crystal	case	method	remark	result
gas-phase reaction Si(CH3)3(NHSi(CH3)3) + cyclo[CH2SiH2CH2SiH2] → Si(CH3)3(CH2SiH2CH2SiH2NHSi(CH3)3)	second reactant: a molecular model of a carbosilane ring of two Si; surface modeled: a low-k organosilicate	ωB97X-D3(BJ)	-	molar activation entropy from infinitely separated reactants along the singlet reaction path at 1 bar and 298 K -221.8 J/(mol K); zero-point energy correction to the activation enthalpy from separated reactants (singlet pathway) 14.3 kJ/mol
gas-phase reaction HfCp2Cl2 + Si(OH)3(Si(OH)3) → Hf(Si(OH)3)Cp2Cl + SiCl(OH)3	second reactant: a molecular model of an oxygen vacancy, which is an Si-Si bond; surface modeled: silica	ωB97X-D3(BJ)	another of the model's groups binds in the highest saddle, which may lie too low	molar activation entropy from infinitely separated reactants along the singlet reaction path at 1 bar and 298 K -221.6 J/(mol K); zero-point energy correction to the activation enthalpy from separated reactants (singlet pathway) 6.7 kJ/mol
exchange reaction Ga(CH₃)₃(g) + SiH₂I₂(g) → Ga(CH₃)₂I(g) + SiH₂ICH₃(g)	-	ωB97X-D3(BJ)	-	molar activation entropy from infinitely separated reactants along the singlet reaction path at 1 bar and 298 K -182.7 J/(mol K); zero-point energy correction to the activation enthalpy from separated reactants (singlet pathway) 7.3 kJ/mol
the gas-phase silylation WBr5 + SiH4 → W(SiH3)Br4 + HBr	-	ωB97X-D3(BJ)	a structure keeps a stray imaginary mode	activation entropy at 298 K and 1 bar relative to the separated reactants on the doublet surface -130.7 J/(mol K); zero-point energy of the doublet transition state relative to the separated reactants -2.1 kJ/mol
gas-phase addition of SiH₄ to Nb((CH₃)₃CN)(N(CH₃)₂)3 to give Nb((CH₃)₃CNH)(N(CH₃)₂)3(SiH₃) (with SiH₄ as the second reactant)	-	ωB97X-D3(BJ)	-	molar activation entropy from infinitely separated reactants along the singlet reaction path at 1 bar and 298 K -134.4 J/(mol K); zero-point energy correction to the activation enthalpy from separated reactants (singlet pathway) 0.3 kJ/mol
gas-phase reaction MoO2Br2 + SiF(OSiH3)3 → MoO(OSi(OSiH3)3)Br2F	second reactant: a molecular model of a fluoride; surface modeled: silica	ωB97X-D3(BJ)	-	molar activation entropy from infinitely separated reactants along the singlet reaction path at 1 bar and 298 K -213.2 J/(mol K); zero-point energy correction to the activation enthalpy from separated reactants (singlet pathway) 3.1 kJ/mol
exchange reaction Si(CH₃)₄(g) + BH₃(g) → SiH(CH₃)₃(g) + BH₂CH₃(g)	-	ωB97X-D3(BJ)	-	molar activation entropy from infinitely separated reactants along the singlet reaction path at 1 bar and 298 K -144.4 J/(mol K); zero-point energy correction to the activation enthalpy from separated reactants (singlet pathway) 17.6 kJ/mol
vapor-phase SiCl₂ insertion into a bond of BCl₃ producing BCl₂SiCl₃	-	ωB97X-D3(BJ)	-	molar activation entropy from infinitely separated reactants along the singlet reaction path at 1 bar and 298 K -152.3 J/(mol K); zero-point energy correction to the activation enthalpy from separated reactants (singlet pathway) 1.0 kJ/mol
the gas-phase reaction Si(CH3)3(NHSi(CH3)3) + Si(OH)(CH3)(OSiH3)2 → Si(CH3)(OSiH3)2(OSi(CH3)3) + Si(CH3)3(NH2)	second reactant: a molecular model of a silanol beside a methyl; surface modeled: a low-k organosilicate	ωB97X-D3(BJ)	-	molar activation entropy from infinitely separated reactants along the singlet reaction path at 1 bar and 298 K -237.7 J/(mol K); zero-point energy correction to the activation enthalpy from separated reactants (singlet pathway) 12.5 kJ/mol
gas-phase reaction HCl + cyclo[NHSiH2NHSiH2] → NH2SiH2NHSiH2Cl	second reactant: a molecular model of a silazane ring of two Si; surface modeled: silicon nitride	ωB97X-D3(BJ)	a structure keeps a stray imaginary mode	molar activation entropy from infinitely separated reactants along the singlet reaction path at 1 bar and 298 K -146.2 J/(mol K); zero-point energy correction to the activation enthalpy from separated reactants (singlet pathway) 17.7 kJ/mol
exchange reaction WF₆(g) + SiH₂I₂(g) → WF₅I(g) + SiH₂FI(g)	-	ωB97X-D3(BJ)	-	molar activation entropy from infinitely separated reactants along the singlet reaction path at 1 bar and 298 K -172.4 J/(mol K); zero-point energy correction to the activation enthalpy from separated reactants (singlet pathway) 4.7 kJ/mol
silyl-transfer reaction Rh(CH₂CHCH₂)₃ + SiH₄ → Rh(CH₂CHCH₂)₂(SiH₃) + CH₃CHCH₂ in the gas phase	-	ωB97X-D3(BJ)	-	molar activation entropy from infinitely separated reactants along the singlet reaction path at 1 bar and 298 K -146.7 J/(mol K); zero-point energy correction to the activation enthalpy from separated reactants (singlet pathway) 5.2 kJ/mol
gas-phase protolysis Ni(tmeda)Cl2 + HI → Ni(tmeda)ClI + HCl	tmeda: tetramethylethylenediamine	ωB97X-D3(BJ)	-	S(TS) − S(separated reactants) at 298 K and 1 bar on the triplet path -159.3 J/(mol K); zero-point correction to the triplet barrier height measured from the separated reactants -1.5 kJ/mol
gas-phase abstraction Ir(EtCp)(chd) + H → Ir(cyclo[C(CH2CH2)CHCHCHCH])(chd) + H2	chd: 1,3-cyclohexadiene	ωB97X-D3(BJ)	-	activation entropy at 298 K and 1 bar relative to the separated reactants on the doublet surface -95.6 J/(mol K); zero-point energy of the doublet transition state relative to the separated reactants -6.7 kJ/mol
the gas-phase reaction HfCpCl3 + cyclo[CH2SiH2CH2SiH2] → Hf(CH2SiH2CH2SiH2(cyclo[CHCHCHCHCH]))Cl3	second reactant: a molecular model of a carbosilane ring of two Si; surface modeled: a low-k organosilicate	ωB97X-D3(BJ)	another of the model's groups binds in the highest saddle, which may lie too low	molar activation entropy from infinitely separated reactants along the singlet reaction path at 1 bar and 298 K -199.7 J/(mol K); zero-point energy correction to the activation enthalpy from separated reactants (singlet pathway) 3.3 kJ/mol
the gas-phase addition RuO4 + CH3OH → RuO3(CH3O)(OH)	-	ωB97X-D3(BJ)	-	molar activation entropy from infinitely separated reactants along the singlet reaction path at 1 bar and 298 K -148.5 J/(mol K); zero-point energy correction to the activation enthalpy from separated reactants (singlet pathway) -4.6 kJ/mol
gas-phase reaction HfCp2Cl2 + B(OH)(OSiH3)2 → Hf(OB(OSiH3)2)CpCl2 + CpH	second reactant: a molecular model of boron's hydroxyl; surface modeled: silica	ωB97X-D3(BJ)	-	molar activation entropy from infinitely separated reactants along the singlet reaction path at 1 bar and 298 K -195.4 J/(mol K); zero-point energy correction to the activation enthalpy from separated reactants (singlet pathway) -14.2 kJ/mol
gas-phase reaction MoOCl4 + B(OH)(OSiH3)2 → Mo(OB(OSiH3)2)(OH)Cl4	second reactant: a molecular model of boron's hydroxyl; surface modeled: silica	ωB97X-D3(BJ) (ωB97X-V for some structures)	-	molar activation entropy from infinitely separated reactants along the singlet reaction path at 1 bar and 298 K -182.2 J/(mol K); zero-point energy correction to the activation enthalpy from separated reactants (singlet pathway) -9.5 kJ/mol
the gas-phase protolysis CoCp2 + HCOOH → Co(HCOO)Cp + CpH	-	ωB97X-D3(BJ)	-	activation entropy at 298 K and 1 bar relative to the separated reactants on the doublet surface -163.3 J/(mol K); zero-point energy of the doublet transition state relative to the separated reactants -7.9 kJ/mol
the gas-phase protolysis Al(CH3)3 + CH3OH → Al(CH3O)(CH3)2 + CH4	-	ωB97X-D3(BJ)	-	molar activation entropy from infinitely separated reactants along the singlet reaction path at 1 bar and 298 K -160.7 J/(mol K); zero-point energy correction to the activation enthalpy from separated reactants (singlet pathway) -1.9 kJ/mol
gas-phase reaction of Ni(CO)₃ with Si₂H₆ giving the oxidative-addition product Ni(SiH₃)₂(CO)₃	-	ωB97X-D3(BJ)	-	molar activation entropy from infinitely separated reactants along the singlet reaction path at 1 bar and 298 K -149.6 J/(mol K); zero-point energy correction to the activation enthalpy from separated reactants (singlet pathway) 4.7 kJ/mol
H + WF₆ → HF + WF₅ (abstraction, gas phase)	-	ωB97X-D3(BJ)	-	activation entropy at 298 K and 1 bar relative to the separated reactants on the doublet surface -70.1 J/(mol K); zero-point energy of the doublet transition state relative to the separated reactants 3.8 kJ/mol
the gas-phase protolysis Ir(EtCp)(chd) + HCl → Ir(chd)Cl + EtCpH	EtCpH: 1-ethylcyclopentadiene, chd: 1,3-cyclohexadiene	ωB97X-D3(BJ)	-	molar activation entropy from infinitely separated reactants along the singlet reaction path at 1 bar and 298 K -144.8 J/(mol K); zero-point energy correction to the activation enthalpy from separated reactants (singlet pathway) 6.6 kJ/mol
gas-phase reaction Al(CH3CH(CH3)O)(CH3)2 + Si(NH2)4 → Al(CH3CH(CH3)O)(CH3)(NH2) + Si(CH3)(NH2)3	second reactant: a molecular model of an amino group; surface modeled: silicon nitride	ωB97X-D3(BJ)	another of the model's groups binds in the highest saddle, which may lie too low	molar activation entropy from infinitely separated reactants along the singlet reaction path at 1 bar and 298 K -233.4 J/(mol K); zero-point energy correction to the activation enthalpy from separated reactants (singlet pathway) 14.2 kJ/mol